r²SCAN predicts that cleavage on the (110) plane of Pt (Fm-3m) (cut between atomic planes 1.39 Å apart) (remark: a lower, probably false magnetic state was set aside) has a density of broken bonds of 54.7 per nm² and a longitudinal elastic stiffness along the plane's normal of 336 GPa.
r²SCAN predicts that cleavage fracture on (210) planes in Cu (copper) (#225) (split where the atomic layer spacing is 0.80 Å) has a density of broken bonds of 70.0 per nm² and a longitudinal elastic stiffness along the plane's normal of 242 GPa.
r²SCAN gives cleavage on the (211) plane of BaF2 (Fm-3m) (fluorite-type structure, cut between atomic planes 1.26 Å apart, with Ba and F outermost on both sides) a density of broken bonds of 34.0 per nm² and a longitudinal elastic stiffness along the plane's normal of 96 GPa.
r²SCAN gives cleavage on the (110) plane of NbC (Fm-3m) (cut between atomic planes 1.58 Å apart, with Nb and C outermost on both sides) a density of broken bonds of 28.2 per nm² and a longitudinal elastic stiffness along the plane's normal of 583 GPa.